{"formula": "corundum (Al₂O₃)", "case": "Cuᵢ–N_O complex, charge +2, spin 1, about C1 symmetry, nucleus: O with 4 Al at 1.90 to 2.09 Å and 1 Cu at 1.94 Å, 1.94 Å from the atom with the most spin, mean of 2 alike", "xc": "r2SCAN on HSE06 geometries", "remark": "the sign means little, as η is near 1", "electric quadrupole interaction constant eQV_zz/h of O-17 [MHz]": 2.75}
{"formula": "baddeleyite-type HfO₂", "case": "Ti_Hf–Lu_Hf complex, charge +1, spin 1, about C1 symmetry, nucleus: O with 1 Ti at 1.82 Å, 1 Hf at 2.20 Å and 1 Lu at 2.26 Å, 2.59 Å from the atom with the most spin", "xc": "r2SCAN on HSE06 geometries", "electric quadrupole interaction constant eQV_zz/h of O-17 [MHz]": -2.05, "N↑ − N↓ in the atom's Voronoi cell [electrons]": 0.108}